{"compound": "Cu₃Al", "space_group": "P6₃/mmc, No. 194", "system": "neutral H in an interstitial position (Hᵢ), supercell of 24 atoms, under aluminum-rich conditions", "method": "AM05", "remark": "doubtful: it includes the strain energy of another functional's geometry", "ΔEf [eV]": 0.41}
{"compound": "AuSbS₂", "space_group": "P1̄, No. 2", "system": "neutral Sb vacancy (V_Sb), periodic cell with 32 atoms", "method": "DFT-PBEsol", "net μ_spin per cell [Bohr magnetons]": 0.999, "highest spin magnetic moment among all atomic sites [Bohr magnetons]": 0.290}
{"compound": "trirutile nickel tantalate", "system": "Ag incorporated on the Ni sublattice (Ag_Ni), substituted fraction x = 1/4", "method": "r2SCAN+rVV10", "remark": "doubtful: the moment doesn't fit the electron count, so bands are partly filled on this k-mesh", "net μ_spin per cell [Bohr magnetons]": 6.333, "highest spin magnetic moment among all atomic sites [Bohr magnetons]": 1.695}
{"compound": "CoNiAl₆", "space_group": "R3m, No. 160", "method": "EAM (force field)", "elastic tensor component C44 [GPa]": 28.36, "Voigt-Reuss-Hill Poisson ratio ν_VRH": 0.314, "longitudinal wave velocity of the polycrystalline aggregate [km s⁻¹]": 5.387, "transverse elastic wave velocity in the polycrystal [km s⁻¹]": 2.807, "Debye temperature from elastic constants [K]": 376.4}
{"compound": "Sn4S5Te3", "space_group": "Pm", "method": "r2SCAN+D3(BJ)", "density of states N(E) averaged over approximately EF ± 0.4 eV [states/eV per atom]": 0.131}
{"compound": "Sn₂Ge₃SeTe₄(100) surface", "space_group": "Imm2, No. 44", "system": "film 4.2 angstroms in thickness", "method": "TM", "ionization energy [eV]": 4.42}
{"compound": "ordered GeS₀.₂₅Se₀.₇₅", "space_group": "P2₁/m, No. 11", "system": "2D slab, 2 monolayers", "method": "rVV10", "E_vac − E_CBM [eV]": 3.71}
{"compound": "Zr4CuC2N", "space_group": "R-3m", "system": "neutral C vacancy, 32-atom cell", "method": "hybrid DFT (HSE06)", "remark": "doubtful: the cells may differ in a second way, such as a distortion that only some of them made, so their differences needn't come from the stated change", "density of states N(E) averaged over approximately EF ± 0.4 eV [states/eV per atom]": 0.383}
{"compound": "AlNb₂C", "space_group": "Cm, No. 8", "method": "PET-OMAD-S (machine-learned potential)", "bulk elastic modulus [GPa]": 162, "experimental value": "AlNb2C (MAX phase, P63/mmc): bulk modulus 209 GPa"}
{"compound": "dinickel silicide(101̄0) surface", "space_group": "P6̄2m, No. 189", "system": "film 5.5 angstroms in thickness", "method": "r2SCAN+rVV10", "remark": "doubtful: it includes the strain energy of another functional's geometry", "surface energy per unit area [J/m²]": 2.57}
{"compound": "ordered Al₀.₅In₀.₅Se", "space_group": "Cm, No. 8", "method": "MACE-MPA-0+D3(BJ) (machine-learned potential)", "volume [A^3/atom]": 27.6}
{"compound": "V₃Co₇", "space_group": "C2/m, No. 12", "method": "DFT-PBEsol", "a-axis length [Å]": 12.69, "lattice parameter b [Å]": 3.487, "c-axis length [Å]": 4.922}